N1 Zr2 [P42/mnm] / PBEsol, harmonic / lowest non-acoustic phonon frequency at Γ using the PBEsol functional (negative values denote imaginary modes): 48 cm⁻¹ / highest zone-centre vibrational frequency in PBEsol neglecting LO–TO splitting: 551 cm⁻¹ / min ω_ph(q) over cell-doubling q (PBEsol, < 0 if imaginary): 98 cm⁻¹ / most negative phonon frequency (PBEsol, 0 if no imaginary modes): 0 cm⁻¹ / highest phonon frequency calculated with PBEsol: 551 cm⁻¹ / centroid of the PBEsol phonon density of states: 287 cm⁻¹
Pd3AuH [Pm-3m] / PBEsol, harmonic / lowest non-acoustic phonon frequency at Γ using the PBEsol functional (negative values denote imaginary modes): 125 cm⁻¹ / highest zone-centre vibrational frequency in PBEsol neglecting LO–TO splitting: 347 cm⁻¹ / min ω_ph(q) over cell-doubling q (PBEsol, < 0 if imaginary): 77 cm⁻¹ / most negative phonon frequency (PBEsol, 0 if no imaginary modes): 0 cm⁻¹ / highest phonon frequency calculated with PBEsol: 564 cm⁻¹ / centroid of the PBEsol phonon density of states: 192 cm⁻¹
B1 Er3 Tl1 [Pm-3m] / PBEsol, harmonic / lowest non-acoustic phonon frequency at Γ using the PBEsol functional (negative values denote imaginary modes): 45 cm⁻¹ / highest zone-centre vibrational frequency in PBEsol neglecting LO–TO splitting: 398 cm⁻¹ / min ω_ph(q) over cell-doubling q (PBEsol, < 0 if imaginary): -15 cm⁻¹ / most negative phonon frequency (PBEsol, 0 if no imaginary modes): -15 cm⁻¹ / highest phonon frequency calculated with PBEsol: 501 cm⁻¹ / ω_tilt of the octahedra (PBEsol, negative if imaginary): -15 cm⁻¹
S2 Sc3 Y2 [I4/mmm] / PBEsol, harmonic / lowest non-acoustic phonon frequency at Γ using the PBEsol functional (negative values denote imaginary modes): 89 cm⁻¹ / highest zone-centre vibrational frequency in PBEsol neglecting LO–TO splitting: 323 cm⁻¹ / min ω_ph(q) over cell-doubling q (PBEsol, < 0 if imaginary): -70 cm⁻¹ / most negative phonon frequency (PBEsol, 0 if no imaginary modes): -70 cm⁻¹ / highest phonon frequency calculated with PBEsol: 326 cm⁻¹
Cu1 K1 S1 [Pnma] / PBEsol, harmonic / lowest non-acoustic phonon frequency at Γ using the PBEsol functional (negative values denote imaginary modes): 28 cm⁻¹ / highest zone-centre vibrational frequency in PBEsol neglecting LO–TO splitting: 438 cm⁻¹ / min ω_ph(q) over cell-doubling q (PBEsol, < 0 if imaginary): 15 cm⁻¹ / most negative phonon frequency (PBEsol, 0 if no imaginary modes): 0 cm⁻¹ / highest phonon frequency calculated with PBEsol: 440 cm⁻¹ / centroid of the PBEsol phonon density of states: 159 cm⁻¹
Ac2 Ba1 O5 Pt1 [P4/mbm], element: Ba / PBEsol, harmonic / lowest non-acoustic phonon frequency at Γ using the PBEsol functional (negative values denote imaginary modes): 53 cm⁻¹ / highest zone-centre vibrational frequency in PBEsol neglecting LO–TO splitting: 673 cm⁻¹ / min ω_ph(q) over cell-doubling q (PBEsol, < 0 if imaginary): 19 cm⁻¹ / most negative phonon frequency (PBEsol, 0 if no imaginary modes): 0 cm⁻¹ / highest phonon frequency calculated with PBEsol: 675 cm⁻¹ / centroid of the PBEsol phonon density of states: 243 cm⁻¹
Zr3InC [Pm-3m] / PBEsol, harmonic / lowest non-acoustic phonon frequency at Γ using the PBEsol functional (negative values denote imaginary modes): 132 cm⁻¹ / highest zone-centre vibrational frequency in PBEsol neglecting LO–TO splitting: 579 cm⁻¹ / min ω_ph(q) over cell-doubling q (PBEsol, < 0 if imaginary): -26 cm⁻¹ / most negative phonon frequency (PBEsol, 0 if no imaginary modes): -26 cm⁻¹ / highest phonon frequency calculated with PBEsol: 586 cm⁻¹ / ω_tilt of the octahedra (PBEsol, negative if imaginary): 76 cm⁻¹
Ru1 Si2 Zr2 [P4/mbm] / PBEsol, harmonic / lowest non-acoustic phonon frequency at Γ using the PBEsol functional (negative values denote imaginary modes): 69 cm⁻¹ / highest zone-centre vibrational frequency in PBEsol neglecting LO–TO splitting: 447 cm⁻¹ / min ω_ph(q) over cell-doubling q (PBEsol, < 0 if imaginary): 79 cm⁻¹ / most negative phonon frequency (PBEsol, 0 if no imaginary modes): 0 cm⁻¹ / highest phonon frequency calculated with PBEsol: 456 cm⁻¹ / centroid of the PBEsol phonon density of states: 238 cm⁻¹
Sc2TcIn [P4/mmm] / PBEsol, harmonic / lowest non-acoustic phonon frequency at Γ using the PBEsol functional (negative values denote imaginary modes): 114 cm⁻¹ / highest zone-centre vibrational frequency in PBEsol neglecting LO–TO splitting: 284 cm⁻¹ / min ω_ph(q) over cell-doubling q (PBEsol, < 0 if imaginary): 47 cm⁻¹ / most negative phonon frequency (PBEsol, 0 if no imaginary modes): 0 cm⁻¹ / highest phonon frequency calculated with PBEsol: 285 cm⁻¹ / centroid of the PBEsol phonon density of states: 161 cm⁻¹
IrSbS [Pca21], element: Sb / PBEsol, harmonic / lowest non-acoustic phonon frequency at Γ using the PBEsol functional (negative values denote imaginary modes): 107 cm⁻¹ / highest zone-centre vibrational frequency in PBEsol neglecting LO–TO splitting: 361 cm⁻¹ / min ω_ph(q) over cell-doubling q (PBEsol, < 0 if imaginary): 69 cm⁻¹ / most negative phonon frequency (PBEsol, 0 if no imaginary modes): 0 cm⁻¹ / highest phonon frequency calculated with PBEsol: 362 cm⁻¹ / centroid of the PBEsol phonon density of states: 214 cm⁻¹
Ca1 H6 Pt1 [F-43m], element: H / PBEsol, harmonic / lowest non-acoustic phonon frequency at Γ using the PBEsol functional (negative values denote imaginary modes): 167 cm⁻¹ / highest zone-centre vibrational frequency in PBEsol neglecting LO–TO splitting: 2110 cm⁻¹ / min ω_ph(q) over cell-doubling q (PBEsol, < 0 if imaginary): 42 cm⁻¹ / most negative phonon frequency (PBEsol, 0 if no imaginary modes): 0 cm⁻¹ / highest phonon frequency calculated with PBEsol: 2113 cm⁻¹ / centroid of the PBEsol phonon density of states: 881 cm⁻¹
Al2 Ir1 Li3 [P-3m1] / PBEsol, harmonic / lowest non-acoustic phonon frequency at Γ using the PBEsol functional (negative values denote imaginary modes): 143 cm⁻¹ / highest zone-centre vibrational frequency in PBEsol neglecting LO–TO splitting: 438 cm⁻¹ / min ω_ph(q) over cell-doubling q (PBEsol, < 0 if imaginary): 50 cm⁻¹ / most negative phonon frequency (PBEsol, 0 if no imaginary modes): 0 cm⁻¹ / highest phonon frequency calculated with PBEsol: 450 cm⁻¹ / centroid of the PBEsol phonon density of states: 274 cm⁻¹
Cs2TeI6 [Fm-3m], element: Cs / PBEsol, harmonic / lowest non-acoustic phonon frequency at Γ using the PBEsol functional (negative values denote imaginary modes): 12 cm⁻¹ / highest zone-centre vibrational frequency in PBEsol neglecting LO–TO splitting: 161 cm⁻¹ / min ω_ph(q) over cell-doubling q (PBEsol, < 0 if imaginary): 14 cm⁻¹ / most negative phonon frequency (PBEsol, 0 if no imaginary modes): 0 cm⁻¹ / highest phonon frequency calculated with PBEsol: 179 cm⁻¹ / centroid of the PBEsol phonon density of states: 61 cm⁻¹
As1 H2 K1 [C2], element: K / PBEsol, harmonic / lowest non-acoustic phonon frequency at Γ using the PBEsol functional (negative values denote imaginary modes): 76 cm⁻¹ / highest zone-centre vibrational frequency in PBEsol neglecting LO–TO splitting: 1983 cm⁻¹ / min ω_ph(q) over cell-doubling q (PBEsol, < 0 if imaginary): 37 cm⁻¹ / most negative phonon frequency (PBEsol, 0 if no imaginary modes): 0 cm⁻¹ / highest phonon frequency calculated with PBEsol: 2035 cm⁻¹ / centroid of the PBEsol phonon density of states: 531 cm⁻¹
HfAuAl [P63mc], element: Au / PBEsol, harmonic / lowest non-acoustic phonon frequency at Γ using the PBEsol functional (negative values denote imaginary modes): 85 cm⁻¹ / highest zone-centre vibrational frequency in PBEsol neglecting LO–TO splitting: 317 cm⁻¹ / min ω_ph(q) over cell-doubling q (PBEsol, < 0 if imaginary): 60 cm⁻¹ / most negative phonon frequency (PBEsol, 0 if no imaginary modes): 0 cm⁻¹ / highest phonon frequency calculated with PBEsol: 334 cm⁻¹ / centroid of the PBEsol phonon density of states: 167 cm⁻¹
CsMoN2 [Fd-3m], element: Cs / PBEsol, harmonic / lowest non-acoustic phonon frequency at Γ using the PBEsol functional (negative values denote imaginary modes): 40 cm⁻¹ / highest zone-centre vibrational frequency in PBEsol neglecting LO–TO splitting: 1002 cm⁻¹ / min ω_ph(q) over cell-doubling q (PBEsol, < 0 if imaginary): -46 cm⁻¹ / most negative phonon frequency (PBEsol, 0 if no imaginary modes): -46 cm⁻¹ / highest phonon frequency calculated with PBEsol: 1002 cm⁻¹